Computed values

With r2SCAN, we obtain for BaMg3La2 in P4/mmm (-4.5% uniaxial strain along [110]) a volume of 33.8 Å3/atom. Calculations on cadmium(II) selenide (CdSe) in R3m (uniaxial strain ∥ [1-100]: -2%) with r2SCAN (remark: without LO-TO splitting) yield a highest phonon wavenumber at q = 0 (without LO–TO splitting) of 199 cm-1. With evGW@r2SCAN, we obtain for ScInN2 in R3m a computed minimum vertical band gap of 2.391 eV. With WC, we obtain for InSn in C2/m a volume of 26.5 Å3/atom. Calculations on AlB4N5 in I-4m2 with PBEsol yield an electron effective mass m* of 0.50 m₀. Calculations on Cr3Co4Zn in R-3m with r2SCAN yield a volume of 11.3 Å3/atom. Calculations on AlPbP in P3m1 with PET-MAD-S 1.6 (machine-learned potential) yield an E_form of -0.28 eV atom⁻¹. With mBEEF, we obtain for Mg3Zn2Te5 in I-4m2 (uniaxial strain ∥ [001]: +1.5%) a computed minimum vertical band gap of 2.305 eV.